{"formula": "Fe1 O6 Sn2 Ta1", "sg": "P4/mmm", "xc": "DFT (PBE)", "magnetic moment [μB per atom]": 0.33}
{"formula": "Ba2 O6 Ti1 Zr1", "sg": "P4/mmm", "xc": "DFT (PBEsol)", "lattice constant a [Å]": 4.100, "lattice constant c [Å]": 8.130, "density [g/cm³]": 6.195, "mean distance to the nearest neighbour [Å]": 2.172, "shortest distance from Zr to its first shell of neighbours [Å]": 2.050, "longest distance from Zr to its first shell of neighbours [Å]": 2.128}
{"formula": "Mg2 N4 Si1 Sn1", "sg": "I-4", "case": "uniaxially strained by +1.5% along [100], zero transverse strain", "xc": "DFT-LDA", "mean distance to the nearest neighbour [Å]": 1.880, "shortest distance from Mg to its first shell of neighbours [Å]": 2.067, "longest distance from Mg to its first shell of neighbours [Å]": 2.112}
{"formula": "Mo1 Na2 O4", "sg": "Fd-3m", "case": "+1.5% biaxial (111) strain at constant perpendicular cell length", "xc": "PET-MAD-S 1.6 (machine-learned potential)", "energy relative to the unstrained cell [meV/atom]": 2.286, "mean in-plane stress, positive in tension [GPa]": 1.791}
{"formula": "hcp Co", "sg": "P63/mmc", "xc": "DFT (PBE)", "magnetic moment [μB per atom]": 1.62, "lab value": "saturation moment per atom 1.7 μB (bulk)"}
{"formula": "Ga1 La1 O4 Sr1", "sg": "I4mm", "case": "uniaxially strained by +2% along [110], zero transverse strain", "xc": "DFT (PBEsol)", "electron effective mass [electron masses]": 0.66}
{"formula": "Ba1 Ge1 O2 S1", "sg": "P4/mmm", "xc": "PBE+D3", "formation energy [eV per atom]": -1.46}
{"formula": "Ti6IrAu", "sg": "Pm-3", "xc": "PET-MAD-S 1.6 (machine-learned potential)", "shear modulus (Hill average) [GPa]": 49.77, "Young's modulus (Hill average) [GPa]": 133.0, "elastic constant C11 [GPa]": 219.9, "elastic constant C12 [GPa]": 93.57, "elastic constant C44 [GPa]": 42.41}
{"formula": "Ag1 As1 Br4", "sg": "R-3m", "xc": "PBE+D3(BJ)", "remark": "doubtful", "density of states within about 0.2 eV of the Fermi level [states/eV per atom]": 0.579}
{"formula": "AgCu2Sn", "sg": "Amm2", "case": "+1% biaxial strain in the (100) plane", "xc": "DFT (PBEsol)", "lattice constant a [Å]": 4.328, "lattice constant b [Å]": 5.720, "lattice constant c [Å]": 10.06, "density [g/cm³]": 9.434, "mean distance to the nearest neighbour [Å]": 2.680, "shortest distance from Ag to its first shell of neighbours [Å]": 2.693}
{"formula": "alpha′-AlH3", "xc": "PBE+D3(BJ)", "remark": "doubtful: it includes the strain energy of another functional's geometry", "formation energy [eV per atom]": -0.02, "lab value": "AlH3 (R-3c): formation enthalpy -11.4 kJ/mol"}
{"formula": "HPbOCl", "sg": "Pnma", "xc": "DFT-LDA", "electron effective mass [electron masses]": 0.83}